ScInS2 (P63/mmc) by HSE06 → calculated energy gap 0.92 eV
Al2SnO4 (Ama2) by HSEsol → calculated energy gap 4.60 eV
Sr3Ir (Pnma) by r²SCAN+rVV10 → calculated energy gap 0.00 eV
PbNb2O6 (Pnma) by HSE06 → calculated energy gap 3.56 eV
Cd2ZnS3 (Imm2) by DD-RSH-CAM with spin-orbit coupling → calculated energy gap 2.94 eV
TiNbC (P3m1), no spin by r2SCAN → calculated energy gap 0.00 eV
antiperovskite Ca3SbN, start: r²SCAN by GW (G0W0@r²SCAN) → calculated energy gap 1.48 eV
silver thioarsenate (Pmn21) by HSE06 → calculated energy gap 1.71 eV
cadmium diarsenide (P41212) by HSE06 → calculated energy gap 1.46 eV [lab value: CdAs2 (tetragonal, I4122): band gap 1.0 eV]
TiIr (Cmmm) by r2SCAN → calculated energy gap 0.00 eV [lab value: TiIr (phase not stated): band gap 0 eV (a metal, no gap)]
CuSn (P213) by r²SCAN+rVV10 → calculated energy gap 0.00 eV
Ba4In2Te2Se5 (P4/mbm) by HSE06 → calculated energy gap 2.71 eV